diamond cubic Si (#227), substitutional Re, charge -1, atom: Si with 1 Re at 2.34 Å and 3 Si at 2.36 Å, 2.3 Å from the defect
functional: HSE06 ΔSCF on r²SCAN geometries
remark: such values missed their lab check; one k-point can split like atoms by about 0.3 eV; the frozen core may make Si's shifts 10 to 20% too large
Si 2p core-level shift relative to the perfect crystal: -0.85 eV

Al3Sc (Pm-3m), O migration by the interstitial mechanism
functional: RPBE on rescaled r²SCAN geometries
remark: not checked against measurements
classical energy barrier to three-dimensional migration (no ZPE): 0.53 eV
E$_m$ for 3D diffusion (incl. r2SCAN ZPE): 0.49 eV

C54 TiSi$_2$ (#70), Sc at the Ti position
functional: r2SCAN meta-GGA
remark: not checked against measurements
lowest principal value of the force dipole tensor (positive when it dilates the crystal): 5.2 eV
intermediate principal elastic dipole component (sign convention: positive = expansive): 6.1 eV
highest principal component of the elastic dipole tensor, P$_{max}$ (positive for expansion of the host): 8.4 eV

bare (001)-oriented monoclinic WO$_3$ surface, ordered monolayer of the carboxylic acid C5H10O2 (R-COOH → RCOO* + H*, R = butyl, H* on a surface anion), packing density 3.69 molecules/nm², 2 per supercell
functional: r²SCAN+rVV10 on rev-vdW-DF2 geometries
remark: this kind of calculation missed its lab check; such changes were mostly too negative; protons moved, so the layer isn't quite the equation's product
work function shift ΔΦ on coating (vacuum-level step, excluding band bending): -1.94 eV

TiB$_2$ (#191), Al diffusion by exchange with a vacancy, Ti-site substitutional–vacancy pair, vacancy also on the Ti site
functional: optB86b-vdW on r²SCAN geometries
remark: the same calculation in r2SCAN missed its lab check; may not be converged with the cell's size
activation energy of diffusion at a fixed vacancy concentration: 5.48 eV

dissociation of gas-phase ZrCl$_3$(OSiH$_3$)⁺ into ZrCl$_2$(OSiH$_3$)⁺ and Cl
functional: ωB97M-V//ωB97X-D3(BJ)
remark: not checked against measurements
energy change on dissociation at 0 K: 1.40 eV

gaseous TiCl3(OCH2CF3), name: trichloro(2,2,2-trifluoroethoxo)titanium
functional: ωB97X-D3(BJ)
titanium–chlorine distance (centre to ligand): 2.169 Å
Ti–O distance: 1.737 Å
Cl-Ti-Cl bond angle: 110 deg
smallest Cl–Ti–O valence angle: 108 deg
widest angle at titanium between Ti–Cl and Ti–O bonds: 109 deg

pristine Cu(111), RuO4 adsorbed on a full inhibitor layer of 3-hexyne (bound by hexyne → C6H9* + ½ H2; 2.7 per nm²), less one molecule per cell,, in-plane cell area 1.48 nm²
functional: transition-state theory on r²SCAN+rVV10
remark: not checked against measurements; with estimated vibrations
Arrhenius E$_a$ for molecular desorption at 250 °C: 3.47 eV
log10 A (s⁻¹), molecular desorption, 250 °C: 17.0
log10 of the rate constant for non-dissociative desorption in s⁻¹ at 150 °C: -24.4
log10 of the rate constant for non-dissociative desorption in s⁻¹ at 250 °C: -16.4
log10 of the rate constant for non-dissociative desorption in s⁻¹ at 350 °C: -11.1

(101) face of alpha-cristobalite SiO$_2$ carrying 4.9 hydroxyls per square nanometre as single silanols, C atom (in C8H21HfN2O2; bonded to 3 H and C; one of 2 alike) of the adsorbed product of the step O-Hf(NEtMe)3* + glycol → O-Hf(NEtMe)2(OCH2CH2OH)* + HNEtMe (earlier: Hf(NEtMe)4 binds at O-H and loses NEtMe as HNEtMe), coverage = 0.61/nm2
functional: PBEsol ΔSCF on r²SCAN+rVV10 geometries
remark: its lab check passed, but had no case like this; the product may have lower forms
binding energy E$_b$ of the carbon 1s level with respect to the vacuum level of the surface without adsorbates (calibrated to one measured line): 289.90 eV

pristine W(110), reaction [C4H11O3P]* + Ru(tmm)(CO)3 → [C4H11O3P]Ru(tmm)(CO)2* + CO (Ru(tmm)(CO)3 = tricarbonyl(trimethylenemethane)ruthenium) at a full inhibitor layer of butylphosphonic acid (bound by BuPO3H2 → PC4H10O3* + ½ H2; 5.4 per nm²), less one molecule per cell,, surface cell area 1.48 nm², p = 10 Pa
functional: transition-state theory on r²SCAN+rVV10
remark: not checked against measurements; a structure isn't fully relaxed; from a constrained structure, not a true saddle; the final products' energy is unknown; the reference layer relaxed to a lower form; with estimated vibrations
log10 of the net turnover frequency in s⁻¹ at 150 °C, neglecting competing reactions: -46.2
log10 of the net turnover frequency in s⁻¹ at 250 °C, neglecting competing reactions: -38.1
log10 of the net turnover frequency in s⁻¹ at 350 °C, neglecting competing reactions: -32.4

amorphous ternary oxide containing indium and gallium in a mole ratio of 1 to 2, O atom (bonded to 3 Ga; 3.19 Å from the defect) at an O vacancy holding one H (charge -1; as H on metal; the missing O was bonded to 2 In and 2 Ga; nearest metals Ga at 1.9 Å, Ga at 2.4 Å, In at 2.5 Å, In at 2.6 Å and In at 2.7 Å)
functional: r2SCAN meta-GGA
remark: such values missed their lab check; a learned potential made the glass; metals trap two of the electrons, and in HSE06 such forms are almost never as stable as charge +1; the sign means little, as η is near 1
oxygen-17 quadrupolar coupling C_Q: -4.73 MHz
EFG asymmetry parameter η: 0.97

reaction Ni(acac)2* → Ni(acac)* + acac* on Ni/Si-terminated NiSi(111), acac: acetylacetonate
functional: RPBE//rev-vdW-DF2
remark: an adsorbed state has a lower form, perhaps behind a barrier; DFT didn't follow the whole path
activation energy from the adsorbed reactant: 0.22 eV

bare ruthenium(0001) versus amorphous HfO$_2$, OH coverage 6.7 nm⁻², initial uptake of (2,4-dimethylpentadienyl)(ethylcyclopentadienyl)ruthenium with no inhibitor, precursor partial pressure 10 Pa
functional: transition-state theory on optB88-vdW//r²SCAN+rVV10 (no better than guessing on published processes)
remark: r2SCAN+rVV10 missed its lab check on sticking probabilities; first steps on ideal surfaces, not a film's selectivity; one patch of a glass that a learned potential made; the limits are for a further step that takes 1 s or no time; this approach missed its lab check on selectivity; uptake on Ru(0001) may be too high
lower estimate of log10 of the relative uptake rate, Ru(0001) vs. HfO$_2$, at T = 150 °C: 0.0
upper bound for the uptake rate on Ru(0001) relative to that on HfO$_2$, as log10, at 150 °C: 4.0

a Si dangling bond (backed by three C) near the interface of SiO2 on the polar faces of 4H-SiC (model 3), 0.6 Å into the 4H-SiC from interface 1, the Si face, (0001), of 4H-SiC against SiO2, total charge 0, reaction: Si-H → bare Si + H in a nearby bond
functional: HSE06 hybrid DFT
remark: one path at one site in one model; the bonds that change differ from those named; this method missed its lab check
E$_a$,fwd: 4.28 eV
activation energy for the reverse reaction, E$_a$,r: 0.31 eV
energy change of the reaction (products minus reactants): 3.97 eV

D022 TiAl$_3$, cell and coordinates from the r²SCAN meta-GGA
functional: r²SCAN + Boltzmann transport with a constant mean free path
remark: this method missed its lab check
apparent carrier conc. n$_{Hall}$ at 295 K (from magnitude of avg. R$_H$): 2.79 ×10²² cm⁻³
Hall mobility at 295 K normalized to a 1 nm mean free path: 1.56 cm2/V·s

AlN(0001) with 0.75 ML NH$_2$ + 0.25 ML NH$_3$ on the surface Al atoms, reaction MoO2Br2 → MoO2Br2* (in which the surface's N-H bond parts), surface cell area 1.00 nm², p = 10 Pa
functional: transition-state theory on HSE06-D3(BJ)//r²SCAN+rVV10
remark: r2SCAN+rVV10 missed its lab check on sticking probabilities; includes a surface proton's move; the polar slab has an unscreened field; with estimated vibrations
log10 k$_{fwd}$ (k$_{fwd}$ in s⁻¹, adsorbed reactant) at 250 °C: 5.5

polar orthorhombic (Pca21) HfO2 with Al on 6.25% of the cation sites and compensating vacancies on 1.56% of the O sites, (001) film at +2% biaxial strain, one quasi-random Hf30Al2O63 cell, lowest unconstrained path found for polarization reversal in 32 formula units
functional: HSE06 on r²SCAN+rVV10 geometries
remark: not checked against measurements; the path passes a structure below both polar states; its saddle is one of uniform reversal
barrier height for polarization switching: 28.7 meV per formula unit

Cu$_2$O(100) with 5.6 bridging OH/nm² (model of native copper oxide), HfCl4 adsorbed on a full inhibitor layer of butanethiol (bound by BuSH + OH* → C4H9S* + H2O; 5.6 per nm²), surface cell area 1.43 nm², p = 10 Pa
functional: transition-state theory on r²SCAN+rVV10
remark: not checked against measurements; with estimated vibrations
log10 of the fractional coverage of physisorbed or chemisorbed intact molecules in equilibrium with the gas at 250 °C, not counting reactions: -10.3

wurtzite ZnO alloyed with Mg at 50% of the cation sites, (0001) film, ε$_{xx}$ = ε$_{yy}$ = -2%, single SQS cell (Zn$_{24}$Mg$_{24}$O$_{48}$), single ferroelectric domain
functional: DFT-LDA
remark: the same calculation in r2SCAN+rVV10 missed its lab check
effective piezoelectric coefficient d$_{33}$,f of a clamped film along the film normal: 5.18 pm/V

reaction Co(acac)3(g) + 1/2 Si2H6(g) → CoSi(s) + 9/4 CH3CHCHC(CH3)O(g) + 15/4 CO(g) + 3 H2(g), acac: acetylacetonate
functional: RPBE//rev-vdW-DF2
remark: this method missed its lab check, putting depositions too far uphill
electronic energy of reaction: 3.30 eV
thermodynamic driving force as ΔG of reaction at 200 °C, each gas at 1 bar: -2.99 eV
thermodynamic driving force as ΔG of reaction at 300 °C, each gas at 1 bar: -4.14 eV
thermodynamic driving force as ΔG of reaction at 400 °C, each gas at 1 bar: -5.28 eV

O vacancy in the vicinity of the a-Al$_2$O$_3$/a-ZrO$_2$ interface, z = 3.1 Å into a-Al$_2$O$_3$ (z = 0 at interface 2), bonding neighbors: 3 Al
functional: TASK
remark: one site in one model; shallow levels aren't counted; the defect moves or rebonds away from this site; a lower structure may be missing
stable charge state at the a-ZrO$_2$ VBM: 2 e
charge state of lowest formation energy at the conduction band minimum of amorphous ZrO$_2$: 0.00 e

D022 Ni$_3$Ta, (001) surface orientation, in-plane transport direction orthogonal to [100], no grain boundaries, purely diffuse surface scattering
functional: r²SCAN + a Boltzmann size-effect model
remark: not checked against measurements; its bulk resistivity comes from a calculation that missed its lab check
ρ(295 K) of a square wire, w = h = 5 nm: 24.7 uOhm cm
ρ(295 K) of a square wire, w = h = 10 nm: 17.4 uOhm cm
ρ(295 K) of a square wire, w = h = 20 nm: 13.2 uOhm cm

wurtzite GaN, Fe interstitial, charge +2, spin 2, about Cs symmetry, nucleus: Ga with 4 N at 1.85 to 2.07 Å and 1 Fe at 2.40 Å, 2.4 Å from the atom with the most spin, mean of 2 alike
functional: DD-PBE0 on HSE06 geometries
⁶⁹Ga nuclear quadrupole coupling eQV_zz/h: -46.3 MHz
local spin population from Voronoi analysis: -0.001 electrons

InGaZnO$_4$ (amorphous), O atom (bonded to 2 In and 1 Ga; 3.34 Å from the defect) at interstitial H (charge +1; as a hydroxyl; nearest metals Ga at 2.5 Å, In at 2.7 Å, In at 2.8 Å, Ga at 3.1 Å and In at 3.1 Å)
functional: r2SCAN meta-GGA
remark: such values missed their lab check; a learned potential made the glass
oxygen-17 quadrupolar coupling C_Q: 5.36 MHz
EFG asymmetry parameter η: 0.51